* Ca2AgAu3Ga4 in P-4m2: r²SCAN energy width ΔE of the hyperbolic window 0.00 eV, absorptive part ε2 of the interband dielectric function averaged from 800 to 2500 nm 42
* intermetallic CaNi2RuGa4 in No. 166: r²SCAN energy width ΔE of the hyperbolic window 0.00 eV, absorptive part ε2 of the interband dielectric function averaged from 800 to 2500 nm 24
* intermetallic Ca3Rh2Ga4 in No. 12: r²SCAN energy width ΔE of the hyperbolic window 0.00 eV, absorptive part ε2 of the interband dielectric function averaged from 800 to 2500 nm 35
* intermetallic Ti2Ta2Zn in No. 69: r²SCAN energy width ΔE of the hyperbolic window 0.00 eV, absorptive part ε2 of the interband dielectric function averaged from 800 to 2500 nm 48